Within r2SCAN+rVV10, the reaction Si-O + H2O → Si-OH + H-O of one molecule with one Si-O bond in reduced-density amorphous SiO₂ (in the product structure for one 1.63 Å bond of the attacked SiO4 unit, selected for low transition-state energy, the leaving O bridging 2 Si at an angle of 125°) (remark: the glass is a bond-switching model) is found to have a distance from the attacked Si to the leaving O of 2.81 Å, a distance from the attacked Si to the molecule's O of 1.61 Å, a distance from the molecule's O to the transferred H of 2.76 Å and a distance from the leaving O to the transferred H of 0.97 Å.

The reaction Si-O + HF → Si-F + H-O of one molecule with one Si-O bond in low-k organosilicate glass (SiCOH) with a 2:3 CH3:Si ratio (Si₂₇C₁₈O₄₅H₅₄ supercell) (at the product geometry following scission of a representative 1.63 Å bond in a 145° Si–O–Si linkage, attacked Si originally attached to 3 O and 1 C, leaving-group O to 2 Si) was studied in r2SCAN+rVV10 (remark: the glass is a bond-switching model), where its distance from the attacked Si to the leaving O equals 3.11 Å, its distance from the attacked Si to the molecule's F equals 1.60 Å, its distance from the molecule's F to the transferred H equals 3.02 Å and its distance from the leaving O to the transferred H equals 0.97 Å.